Formula; Case; Theory; Remark; ΔE_r for forming the adsorbed products, before they desorb [eV]; Reaction energy with the product kept adsorbed in its lowest-energy geometry found [eV]
Mo(110) bearing 3.6 terrace F per nm²; etch step *MoF3 + *F → MoF4(g) (the Mo is an adatom, and takes F from the terrace), 1.12 nm² cell; RPBE//r2SCAN+rVV10; "not checked against measurements; a structure isn't fully relaxed"; 0.12; -0.35